r2SCAN meta-GGA run on tetragonal W₄RhAl₅ (P4/m, #83) finished: calculated density = 10.90 g/cc, mean NN distance = 2.610 Å, lattice parameter a = 7.245 Å, lattice constant c = 2.825 Å, average W-site bond length (8 nearest neighbors) = 2.749 Å
r2SCAN meta-GGA run on TaMo3Ru4Au4 (Imm2) finished: calculated density = 14.48 g/cc, mean NN distance = 2.637 Å, lattice parameter a = 4.652 Å, lattice parameter b = 9.312 Å, lattice constant c = 8.793 Å, average bond length from Ta to its 14 closest atoms = 2.930 Å
r2SCAN meta-GGA run on tetragonal Cs₄KCuO₂Te (P4/mmm, #123) finished: calculated density = 4.066 g/cc, mean NN distance = 2.668 Å, lattice parameter a = 6.030 Å, lattice constant c = 8.918 Å, average Te-site bond length (12 nearest neighbors) = 4.002 Å
r2SCAN meta-GGA run on tetragonal LiCuAl₂Te₄ (I-4, #82) finished: calculated density = 4.616 g/cc, mean NN distance = 2.627 Å, lattice parameter a = 6.162 Å, lattice constant c = 12.03 Å, average Te-site bond length (4 nearest neighbors) = 2.648 Å